DFT results

compound & space group & case & method & remark & result \\
\hline
gas-phase ion-pair formation e⁻ + SnH(OMe) → SnH⁺ + OCH3⁻ + e⁻ & - & - & ωB97M-V//ωB97X-D3(BJ) & not checked against measurements & reaction threshold energy from thermochemistry at 0 K 9.02 eV \\
MgO & Fm-3m & interstitial B & HSE & a lower state may be missing; this method missed its lab check & highest stable defect charge state 3 e; lower limit of the stable charge states -1 e \\
amorphous SiO$_{2}$ with 4.1 OH/nm² & - & reaction O-H* + O-GaEt2* → (O)2GaEt* + C2H6 (later ligand exchange; following O-H* + GaEt3 → O-GaEt2* + C2H6; the grafted Ga is bonded to one O and one OH of the surface), slab model with a 1.45 nm² lateral cell & r2SCAN+rVV10 & not checked against measurements; one patch of a glass that a learned potential made & energy of reaction to the separated products -0.29 eV; reaction energy with products still adsorbed -0.57 eV; desorption energy of the gaseous product 0.28 eV \\
amorphous InGaZnO4 of low density (4.75 g/cm³) & - & O atom (bonded to 1 Ga and 2 Zn; 3.61 Å from the defect) at an O vacancy holding one H (charge +1; as H on metal; the missing O was bonded to 1 In and 2 Ga; nearest metals In at 2.0 Å, Ga at 2.7 Å, Ga at 2.9 Å, Zn at 3.2 Å and Zn at 3.3 Å) & r²SCAN & not checked against measurements; a learned potential made the glass; includes a lasting rearrangement of the glass; without the cell's charged background, about 0.2 eV higher per unit of positive charge; with the core hole its sign may differ & O 1s XPS binding energy shift (initial-state approximation) referenced to the mean of all O sites in the defect-free film 0.66 eV; defect-induced initial-state shift in the O 1s binding energy of the same atom 0.09 eV \\
gaseous SiCpMe3 & - & name: (cyclopentadienyl)trimethylsilane & ωB97X-D3(BJ) & - & shortest centre–ligand Si–C bond distance 1.873 angstrom; longest Si(center)–C(ligand) distance 3.575 angstrom; smallest angle subtended at silicon by two bonded carbon atoms 109 deg; maximum bond angle θ(C-Si-C) 110 deg; ∠(C–Si–Cp)_min 86 deg; C-Si-Cp angle (max.) 119 deg \\
Si(001)-(2×1)-H surface, one P atom located just below the surface reaction site & - & reaction Si2H6(g) + H* → SiH3* + SiH4(g) (exchange with a surface group; the molecule's Si atom gives one of its own H atoms to the leaving group, and takes the surface's) at a surface Si atom, slab model with a 2.36 nm² lateral cell & transition-state theory on RPBE//r2SCAN+rVV10 & not checked against measurements & common logarithm of the barrier-crossing frequency per free site, in s⁻¹, from the gas at 1 Torr and 400 °C -12.7; common logarithm of the barrier-crossing frequency per free site, in s⁻¹, from the gas at 1 Torr and 600 °C -9.1; common logarithm of the barrier-crossing frequency per free site, in s⁻¹, from the gas at 1 Torr and 800 °C -6.9; common logarithm of the barrier-crossing frequency per free site, in s⁻¹, from the gas at 1 Torr and 1000 °C -5.3 \\
fragmentation of surface-bound SiCl$_{2}$OCH(CH$_{2}$N(CH$_{3}$)$_{2}$)(CH$_{3}$) into SiCl$_{2}$ and 1-dimethylamino-2-propanolate (dmap) adsorbates on δ-Ni$_{2}$Si(100) with nickel termination (lattice constants b < a < c) & - & dmap: 1-dimethylamino-2-propoxide & harmonic transition-state theory on RPBE//rev-vdW-DF2 & the barrier may be too low, as DFT didn't follow the whole path & log₁₀ of the forward rate constant k$_{f}$ (s⁻¹) at 200 °C -0.5; log₁₀ of the forward rate constant k$_{f}$ (s⁻¹) at 300 °C 1.8; log₁₀ of the forward rate constant k$_{f}$ (s⁻¹) at 400 °C 3.5; log10 of the backward rate constant in site⁻¹ s⁻¹ at 300 °C and unit coverages 5.8 \\
N occupying the oxygen site in amorphous 4:1:1 In-Ga-Zn oxide & - & O site, d(O–In) = 2.12, 2.15, 2.17, 2.20 Å in the pristine structure & r²SCAN & a learned potential made the glass; not checked against measurements, and a related check on crystals missed; the RPA puts such levels lower in energy; one site in one model & trap depth E$_{c}$ − E$_{t}$ (+/-) 0.37 eV \\
β-Si3N4(0001) with 6.0 NH2 and 6.0 NH per nm² & - & etch step (*N)2(*NH)Zr(NH2) + HF(g) → (*N)2(*NH)ZrF + NH3(g) (HF replacing NH2; Zr in place of the reacting Si atom; the site also has a dative bond to *NH), 1.50 nm² cell & rev-vdW-DF2//r2SCAN+rVV10 & not checked against measurements & reaction energy from separated reactants to separated products -1.38 eV; adsorbed product complex energy with respect to the isolated reactants -1.79 eV; desorption energy of the gas-phase product 0.42 eV \\
amorphous In-Zn oxide (In:Zn = 5:1) & - & O atom (bonded to 3 In at 2.07 to 2.14 Å), defect-free, quenched sample 2 & HSE06 on r2SCAN geometries & such values missed their lab check; a learned potential made the glass & ¹⁷O quadrupolar coupling constant C_Q 4.50 MHz \\
3-layer stack of GaSe in AbbA CaaC AccA stacking & - & atomic planes listed from the bottom, A/B/C for anions and a/b/c for cations & LDA & not checked against measurements & in-plane lattice constant held at the single-layer value 3.706 angstrom; electrostatic potential offset between vacuum plateaus (top minus bottom) 30.1 mV; 2D electric polarization along the upward surface normal 0.267 pC/m \\
In-Zn-O in the amorphous phase (In:Zn at. ratio 1:1) & - & O atom (neighbours Zn at 2.02 Å (which has 3 O), Zn at 2.03 Å (5 O), In at 2.06 Å (5 O), In at 2.15 Å (5 O); 2.67 Å from the defect) at an O vacancy (charge 0; the missing O was bonded to 3 In and 1 Zn; nearest metals Zn at 1.8 Å, In at 2.0 Å, In at 2.5 Å, In at 2.7 Å and Zn at 2.8 Å), 1 eV smearing, energy calibration from the experimental ZnO peak position & LAK with a full core hole on r2SCAN geometries & not checked against measurements; a learned potential made the glass & O K-edge XAS peak cross-section (1st of 4 peaks) 0.74 Mb; O K-edge absorption cross section at the 2nd of 4 peaks 0.80 Mb; O K-edge absorption cross section at the 3rd of 4 peaks 0.89 Mb; O K-edge absorption cross section at the 4th of 4 peaks 0.39 Mb \\
(CH3)2NNH2* → N(CH3)2* + NH2* on Cu(111) & - & - & rev-vdW-DF2 & this method missed its lab check & energy barrier for the surface reaction from the adsorbed initial state 0.88 eV; transition-state energy referenced to the vapour-phase reactant -0.02 eV \\
interfacial Al in the Mo(110)/N-TiN(111) coincidence interface (N-terminated TiN) & - & solute coverage 1 atom per 0.98 nm², 14:13 coincidence cell, 0.8° rotation, TiN strained 0.2% and -2.7% & RPBE & the same calculation in r2SCAN missed its lab check; an idealized interface, with no sites tried inside the TiN; the fracture surfaces are metastable & Rice-Wang embrittlement energy per solute atom, signed negative for embrittlers and positive for cohesion enhancers, solute ending up on the Mo fracture surface -0.88 eV \\
gaseous PbMe4 & - & name: tetramethyllead & binary-encounter-Bethe (BEB) theory on Hartree-Fock orbitals with an ωB97M-V threshold & not checked against measurements; too low, as an outer core shell is left out & total electron-impact ionization cross section at 70 eV 17.0 Å²; total electron-impact ionization cross section at 100 eV 16.1 Å²; total electron-impact ionization cross section at 200 eV 12.3 Å²; total electron-impact ionization cross section at 500 eV 7.00 Å²; total electron-impact ionization cross section at 1000 eV 4.19 Å² \\
Er-substituted GaN in the layered hexagonal phase, kept flat, with Er at 50% cation-site occupancy & - & unstressed, disorder represented by a single Ga$_{24}$Er$_{24}$N$_{48}$ quasirandom cell & r²SCAN & not checked against measurements & energy difference from the wurtzite phase, E − E$_{wurtzite}$ 148.7 meV per formula unit \\